Calculated properties

r2SCAN-D4//ωB97X-D3(BJ) run on gas-phase reaction ZrCl3F + HF → ZrCl2F2 + HCl (remark: the same calculation in ωB97M-V missed its lab check on transition metals' reaction enthalpies) finished: heat of reaction ΔH at 298 K = -25.3 kJ/mol